We ran r2SCAN molecular dynamics on the recoil ejection of Al from the surface of F/Al(111) at a coverage of 29.0 atoms/nm² (kick along the outward normal to the Al atom, which has 6 Al-F and 3 Al-Al bonds to the surface and lies 0.98 Å below the highest atom, 0.83 nm² cell at 0 K, one trajectory after a recoil of 22.91 eV) and found that its upward displacement of the Al atom at 4.28 fs is 0.54 Å, its upward displacement of the Al atom at 8.94 fs is 1.07 Å, its upward displacement of the Al atom at 13.04 fs is 1.52 Å, its upward displacement of the Al atom at 18.05 fs is 2.06 Å, its upward displacement of the Al atom at 22.48 fs is 2.51 Å and its upward displacement of the Al atom at 28.44 fs is 3.04 Å.